First-principles data

Formula  Symmetry  Case  Functional  Remark  CBM effective mass [m_e]  experiment
W<sub>4</sub>Se<sub>3</sub>Te<sub>5</sub>  Pm  -  GGA-PBE  doubtful  0.47  -
Al<sub>4</sub>HfTiO<sub>10</sub>  Amm2  +2.4% (001) biaxial strain  GGA-PBEsol  doubtful  3.55  -
BiPF<sub>10</sub>  P-1  +1% (010) biaxial strain  PBE+D3(BJ)  -  1.82  -
Ga2AlN3  P63mc  -  PBE+D3(BJ)  -  0.22  -
ZrGeO<sub>4</sub>  P-4m2  -  GGA-PBEsol  -  0.25  -
Ga<sub>2</sub>AlSbAs<sub>2</sub>  Cm  +2% (001) biaxial strain  GGA-PBEsol  -  0.03  -
NaLaHf<sub>2</sub>O<sub>6</sub>  P4/mmm  -  GGA-PBE  doubtful  1.29  -
AsNbS4  I-4  -  PBE+D3(BJ)  -  0.86  -
LaYSc<sub>2</sub>O<sub>6</sub>  P4/mmm  -  r²SCAN  -  0.61  -
GaI3O9  P63  +2.4% biaxial strain in the (0001) plane  GGA-PBE  -  0.96  -
Ta<sub>2</sub>NbVO<sub>10</sub>  Pm  -0.8% (001) biaxial strain  r²SCAN  doubtful  1.78  -
β-ZrNCl  -  -3% (0001) biaxial strain  DFT-LDA  -  0.77  -
CsLi<sub>3</sub>S<sub>2</sub>  P-3m1  +1% (0001) biaxial strain  PW91  -  0.44  -
Cs<sub>2</sub>SiSe<sub>3</sub>  C2/m  sheared by +1.8% between the [001] and [010] axes  PBE+D3(BJ)  -  1.20  -
PbAl<sub>2</sub>SnO<sub>6</sub>  I-42m  -  LAK  -  0.68  -
SrPbTiSnO<sub>6</sub>  Pmmm  at a pressure of 2.5 GPa  GGA-PBE  -  0.40  -
Sn6Ge2SSe5Te2  Pm  -  PW91  -  0.35  -
Li<sub>6</sub>NAs  P-6m2  -  WC  doubtful: the gap is so narrow that the bands may be inverted  0.30  -
Cd<sub>4</sub>S<sub>2</sub>TeSe  P1  -  GGA-PBEsol  -  0.07  -
W<sub>2</sub>MoO<sub>9</sub>  Cmmm  -0.75% (001) biaxial strain  GGA-PBEsol  doubtful: the gap is so narrow that the bands may be inverted  0.22  -
Na3Cr3GeO8  P2/m  +2% uniaxial strain along [010]  GGA-PBEsol  -  1.03  -
Hf2TiO6  P-3m1  -  r²SCAN  -  2.24  -
Li<sub>8</sub>HfO<sub>6</sub>  R-3  -  GGA-PBE  -  1.57  -
MgZn<sub>2</sub>Se<sub>3</sub>  Imm2  uniaxial [001] strain of +3%  r²SCAN  -  0.16  -
SiO2  Fddd  -  GGA-PBEsol  -  0.52  SiO2 (amorphous): electron mass = 0.5 m_e (film, tunnelling effective mass, thermally grown thin oxide, Fowler-Nordheim tunnelling)
In<sub>2</sub>GaP<sub>3</sub>  P3m1  -  GLLB-SC  -  0.11  -
CSi3O8  C2/m  -  WC  doubtful  2.06  -
InGa<sub>3</sub>P<sub>4</sub>  Pm  -  GGA-PBE  -  0.11  -
Lu<sub>2</sub>InGaO<sub>6</sub>  P-3m1  -  WC  -  0.22  -
Sn<sub>3</sub>GeSi<sub>2</sub>N<sub>8</sub>  Pm  -  DFT-LDA  -  0.29  -
AgZn<sub>2</sub>GaO<sub>4</sub>  P2/m  uniaxial [001] strain of -1.2%  GGA-PBEsol  -  0.44  -
Mg<sub>2</sub>SnGeO<sub>6</sub>  R3  -  mBJ  -  0.41  -